When an F atom (bonded to 3 Ta of the surface; one of 5 alike) of reacted SF6 (split into FS (on Ta) and 5 × F (on Ta)) on clean Ta(110) surface (surface coverage 0.81 nm⁻²) is calculated with r²SCAN+rVV10 (remark: other products may be lower), the d_min(F_ads–Ta_surf) is 2.20 Å, the F-Ta bond length to surface (max) is 2.25 Å and the height along the surface normal, measured from the adsorbate-free slab's topmost heavy atom is 1.4 Å.